Formula & System & Functional & Remark & Result \\
\hline
clean Si(100)-p(2×2) with buckled dimers & one impact of a neutral 50 eV Ar atom, incident at 55° from the normal, on a line that passes 0.80 Å from Si at the top and 1.31 Å from Si 1.4 Å below the top, slab at 0 K, depths below the host's highest atom, negative above it & r2SCAN molecular dynamics & one trajectory, not a mean & potential energy gain after 0.8 fs -0.02 eV; potential energy gain after 5 fs 0.16 eV; potential energy gain after 9.2 fs 1.04 eV; potential energy gain after 13.5 fs 3.48 eV; potential energy gain after 18 fs 11.54 eV; potential energy gain after 19 fs 13.02 eV \\
uncovered W(100) substrate & one impact of a neutral 8 eV He atom, incident along the normal, on a line that passes 1.16 Å from W at the top and 1.63 Å from W at the top, slab at 0 K, depths below the host's highest atom, negative above it & r2SCAN molecular dynamics & one trajectory, not a mean & potential energy gain after 23.8 fs 4.18 eV; potential energy gain after 28.3 fs 1.53 eV; potential energy gain after 32.1 fs 0.69 eV; potential energy gain after 35.7 fs 0.33 eV; potential energy gain after 39.2 fs 0.21 eV; potential energy gain after 42.7 fs 0.19 eV \\
uncovered Pt(111) substrate & one impact of a neutral 6.8 eV Xe atom, incident at 30° from the normal, on a line that passes 1.34 Å from Pt at the top and 1.09 Å from Pt at the top, slab at 0 K, depths below the host's highest atom, negative above it & r2SCAN molecular dynamics & one trajectory, not a mean & potential energy gain after 1.3 fs -0.06 eV; potential energy gain after 24 fs -0.11 eV; potential energy gain after 44.4 fs -0.11 eV; potential energy gain after 64.9 fs 0.23 eV; potential energy gain after 87.4 fs 2.80 eV; potential energy gain after 93 fs 3.15 eV \\